Computed values

Formula; Symmetry; Method; Total magnetic moment per atom [μB per atom]
ScZr3Sb2; I4mm; r2SCAN; 0.0
Mn2Co3Si; Cmmm; r2SCAN; 1.5